Calculated properties

HfNi6InGa6 [#166], (11-20) face | r²SCAN | adsorption energy of intact CH4 (r²SCAN): -0.31 eV
Pd16Se7 [#217], (110) face | r²SCAN | adsorption energy of intact CH4 (r²SCAN): -0.24 eV
InNb5Te3 [#8], (001) face | r²SCAN | adsorption energy of intact CH4 (r²SCAN): -0.12 eV
TcGaAl [#153], (0001) face | r²SCAN | adsorption energy of intact CH4 (r²SCAN): -0.17 eV